BaMgO₂ [Pnma], (001) face, 6.0 Å thick
functional: DFT-HSE06
computed band gap: 3.96 eV

BiSb3S2Se2Te2 [Pm]
functional: GW (G0W0 from r²SCAN)
computed band gap: 0.49 eV

PtSnNb₂S₈ [Pm], isolated sheet, 1L
functional: DFT-HSE06
computed band gap: 0.00 eV

CaCuO₂ [Cmcm], (001) face, 5.7 Å thick
functional: DFT-HSE06
computed band gap: 0.00 eV
observed: bulk CaCuO2 (P4/mmm): band gap = 1.5 eV

La₂AgSi [P2₁/m], (010) face, 6.6 Å thick
functional: mBEEF
computed band gap: 0.00 eV

FeRh4AuGa2 [P4/mmm]
functional: DFT-HSE06
remark: doubtful: it relaxed to a cell whose proportions differ from the given one's by over 8%
computed band gap: 0.00 eV

CaNi2Cu4 [I4/mmm], (101) surface, 7.6 Å film
functional: DFT-HSE06
computed band gap: 0.00 eV

Ba₂PtPd [P2₁/m], (100) face, 17.1 Å thick
functional: DFT-HSE06
computed band gap: 0.00 eV

AgCuAl3 [P-3m1], (11-20) surface, 8.4 Å film
functional: DFT-HSE06
computed band gap: 0.00 eV

Ga₂O₃ [Pbcn]
functional: DFT-HSE06
computed band gap: 4.32 eV
observed: Ga2O3 (monoclinic, C2/m): band gap = 4.9 eV

Rh3CuAl2 [P4/mmm]
functional: DFT-PBEsol
computed band gap: 0.00 eV

Ti₃Ir₂Pd [P4/mmm]
functional: MGGAC
computed band gap: 0.00 eV

Ba₂InPbP [P2₁/m]
functional: HSEsol
computed band gap: 0.18 eV

VTlF2, (11-20) film, about 10 Å thick (on the ordered crystal's own axes)
functional: DFT-PBEsol
computed band gap: 0.00 eV

BeCdZnTe3 [P3m1]
functional: DFT-HSE06
computed band gap: 2.06 eV

Ta₂WMo₆, (100) thin film, approximately 12 Å thick, indexed in the ordered unit cell, with Co on the outermost Mo sites
functional: HISS+SOC
computed band gap: 0.00 eV

ZrTeSe₄ [P2/m], isolated sheet, 2-layer-thick film
functional: mTASK
computed band gap: 1.48 eV

Gd₂ZrO₅ [Cmcm]
functional: HSEsol
computed band gap: 5.22 eV

Pt₃Ag₂ [I4/mmm], (101) face, 8.3 Å thick
functional: GAM
computed band gap: 0.00 eV

W₂IrPt [P4/mmm], (110) face, 3.9 Å thick
functional: DFT-PBEsol
computed band gap: 0.00 eV

ScAl₃Te₆ [R3]
functional: DFT-HSE06
computed band gap: 0.82 eV

SbNSe [P2₁/c]
functional: DFT (LDA)
computed band gap: 0.84 eV

V₃Mo₄ [I4/mmm], (100) face, 6.1 Å thick
functional: DFT (LDA)
computed band gap: 0.00 eV

BaCoSi₂, (100) thin film, approximately 10 Å thick, indexed in the ordered unit cell, with Sr on the outermost Ba sites
functional: SOGGA
computed band gap: 0.00 eV

RuTlTeO₆ [P312], (112̄0) face, 7.9 Å thick
functional: DFT-r2SCAN
computed band gap: 0.00 eV

AgAuPdSn [F-43m], (110) surface, 9.2 Å film
functional: DFT-HSE06
computed band gap: 0.00 eV

LiLuF₄ [I4₁/a], (101) face, 9.2 Å thick
functional: DFT-HSE06
computed band gap: 8.33 eV
observed: bulk LiLuF4 (scheelite, I41/a): band gap = 11.0 eV

InClBr2 [P1], sheet, 2 layers
functional: r²SCAN+rVV10
computed band gap: 3.55 eV

SrBeSbH [P3m1], (11-20) surface, 12.6 Å film
functional: MS-PBEl
computed band gap: 1.40 eV

KCd₂F₅ [Immm], (100) face, 5.2 Å thick
functional: HISS
computed band gap: 5.76 eV

Ba₂Mg₆Sn₃ [P6̄2m], (101̄0) face, 22.7 Å thick
functional: DFT-HSE06
computed band gap: 0.00 eV

Ti₃IrO [Cmcm], (110) face, 5.7 Å thick
functional: DFT-PBEsol
computed band gap: 0.00 eV